According to r2SCAN, SnNiMn(11-20) in P63/mmc (film 4.3 angstroms in thickness) has an electron work function of 4.44 eV.